First-principles data

- polar orthorhombic (Pca21) HfO2 with Y on 6.25% of the cation sites and compensating vacancies on 1.56% of the O sites, (001) film at -2% biaxial strain, one quasi-random Hf30Y2O63 cell, single domain, axis 1 the long one and 3 along the polarization as counted from fluorite: DFT (PBEsol) (remark: not checked against measurements) elastic stiffness C44 88 GPa, elastic stiffness C55 90 GPa, elastic stiffness C66 133 GPa